Simulation summary

When Na2AsS2 (space group C2/m) is calculated with DFT-r2SCAN, the spectral extent of optical hyperbolicity is 1.94 eV and the mean imaginary dielectric constant ε₂ due to interband transitions at wavelengths of 800 to 2500 nm is 0.26. When YAu2Ga (space group P63/mmc) is calculated with DFT-r2SCAN, the ε_2^inter(0.5 eV) is 63, the ε_2^inter(0.75 eV) is 55, the ε_2^inter(1 eV) is 40, the ε_2^inter(1.25 eV) is 22, the ε_2^inter(1.5 eV) is 11 and the ε_2^inter(2 eV) is 9.7. When Cs3Sb2 (space group C2/c) is calculated with r2SCAN+rVV10, the local magnetic moment on Sb is 0.15 μ_B. We ran DFT-r2SCAN on TbCoSn (space group Pnma) (remark: metallic, and in good metals electrons carry most of the heat) and found that its K/G is 1.58, its longitudinal acoustic velocity is 4.02 km/s, its transverse speed of sound is 2.35 km/s, its mean sound velocity v_m is 2.61 km/s, its Θ_D is 281 K and its minimum lattice contribution to the thermal conductivity is 0.64 W/(m·K). We ran DFT-r2SCAN on MgTiPd6 (space group P4/mmm) and found that its Ti quadrupolar coupling constant C_Q (absolute value) is 2.54 MHz and its frequency of the uppermost Ti NQR line is 0.543 MHz. When TiCo2Ni (space group P4/mmm) is calculated with DFT-r2SCAN, the net magnetization is 0.45 Bohr magnetons per atom. We ran DFT-r2SCAN on NiCu5Al2 (space group Pbam) and found that its spectral extent of optical hyperbolicity is 0.00 eV and its mean imaginary dielectric constant ε₂ due to interband transitions at wavelengths of 800 to 2500 nm is 21. When Hf3NbPd2 (space group P4/mmm) is calculated with DFT-r2SCAN, the volume-specific absorption cross-section σ_abs/V of a small sphere in H₂O (400–700 nm) is 21 μm²/μm³ and the volume-specific absorption cross-section σ_abs/V of a small sphere in H₂O (700–1350 nm) is 4.2 μm²/μm³.